DFT results

According to r2SCAN shifted to the HSE06 gap, Sr2EuRuO6 [P21/c] has a calculated absorption onset relative to the band gap of 0.10 eV, a direct absorption edge (α = 10 μm⁻¹) of 2.62 eV, an α$_{dir}$(589 nm) of 0.00 per μm and a η$_{max}$ of an ideal 0.5 μm thick solar cell (direct transitions only) of 11.6 %.

According to r²SCAN, monoclinic ordered BaIn$_{0.5}$Ga$_{1.5}$ [Cm] has a volume per atom of 27.6 Å3/atom.

At the HSE level, tetragonal K$_2$PbCl$_2$F$_2$ [I4/mmm] shows a calculated direct band gap of 4.37 eV, a bandgap calculated with spin–orbit coupling (SOC) of 3.44 eV and a calculated SOC-corrected minimum direct gap of 3.44 eV.

At the r²SCAN level, rhombohedral Rb$_2$Pa(IO$_3$)$_6$ [R-3] shows a number of electrons in occupied 5p states per I atom of 2.1, an iodine 5p band centre (filled states only, valence band top at zero) of -8.18 eV, a number of electrons in occupied 2p states per O atom of 4.8 and an oxygen 2p band centre (filled states only, valence band top at zero) of -5.43 eV.

According to r2SCAN+rVV10, orthorhombic PbC$_2$O$_4$·2H$_2$O [Pnma] has an energy separation between the two highest valence bands of 0.00 eV.

At the r2SCAN+rVV10 level, La4PS3 [I4/mmm] shows a reflectance trough wavelength of 590 nm and a reflectance at the dip minimum of 8 %.

According to r2SCAN+rVV10, triclinic RbSeS$_2$ [P1] has a volume per atom of 29.6 Å3/atom.

According to r²SCAN, Sc2Rh4Pd2B [I4/mmm] has a principal EFG component V$_{zz}$ at the Pd site of -4.33 ×10²¹ V/m², an electric field gradient asymmetry η at the palladium nucleus of 0.00, a magnitude of e²qQ/h at the Pd site of 69.1 MHz, a highest Pd NQR frequency of 20.7 MHz, a principal EFG component V$_{zz}$ at the B site of 0.57 ×10²¹ V/m² and an electric field gradient asymmetry η at the boron nucleus of 0.00.